Ge3Si3N8 in P-6, under biaxial strain of -2% in the (0001) plane | HSE06@PBE | calculated electronic band gap 4.70 eV
Ga3PAs2 in Cm, -1.2% uniaxial strain along [001] | HSE06@PBE | calculated electronic band gap 1.38 eV
VTa2C3 in P-6 | LDA | calculated electronic band gap 0.00 eV
SiC in P3m1 | HSE06@PBE | calculated electronic band gap 2.66 eV; vs observed: SiC (6H, P63mc): band gap = 3.0 eV (300 K)